Calculated properties

otherwise H-covered Si(001)-2×1 with unrebonded SB steps, reaction PH2* + H* → PH* + H2(g) (elimination from an adsorbed fragment; the group's H leaves with the other site's H, and its P atom bonds to that site) at two neighbouring atoms of a step's edge (Si-PH2 and Si-H), 4.73 nm² cell | transition-state theory on rev-vdW-DF2//r²SCAN+rVV10 (remark: not checked against measurements) | log k (base 10, s⁻¹), 400 °C: -2.1 | log k (base 10, s⁻¹), 600 °C: 1.6 | log k (base 10, s⁻¹), 800 °C: 3.9 | log k (base 10, s⁻¹), 1000 °C: 5.5
otherwise bare Ge(001)-2×1 with a single-atomic-layer Si termination, reaction Cl* + H* → HCl(g) (recombinative desorption) at neighbouring atoms of two dimers in one row (Si-Cl and Si-H), 2.56 nm² supercell | transition-state theory on r²SCAN+rVV10 (remark: this method missed its lab check on barriers; a state with two lone dangling bonds may have a lower, spin-polarized form; the products lie above the transition state; the saddle may be that of another motion) | log k (base 10, s⁻¹), 300 °C: -8.2 | log k (base 10, s⁻¹), 400 °C: -4.9 | log k (base 10, s⁻¹), 500 °C: -2.5
α-cristobalite SiO2(101) terminated by 4.9 non-geminal single silanol groups per nm², reaction O-Sn(NMe2)3* + NH3 → O-Sn(NH2)(NMe2)2* + HNMe2 (co-reactant's ligand exchange; following O-H* + Sn(NMe2)4 → O-Sn(NMe2)3* + HNMe2; the grafted Sn is bonded to one O of the surface), 1.63 nm² supercell | transition-state theory on HSE06-D3(BJ)//r²SCAN+rVV10 (remark: r2SCAN+rVV10 missed its lab check on barriers; the products lie above the transition state) | log10 of the rate coefficient in s⁻¹ for crossing the barrier out of the adsorbed state at 300 °C: 7.5 | log10 of the rate coefficient in s⁻¹ for crossing the barrier out of the adsorbed state at 400 °C: 8.1